Simulation summary

| formula | space group | case | theory | remark | calculated widest gap near the Fermi level [eV] | calculated gap between filled and empty levels [eV] |
|---|---|---|---|---|---|---|
| rhombohedral CsRb2YI6 | R3 | neutral rubidium vacancy (site 1 of 2), 30 atoms/cell | TPSS | doubtful: the moment doesn't fit the electron count, so bands are partly filled on this k-mesh | 3.431 | 0.000 |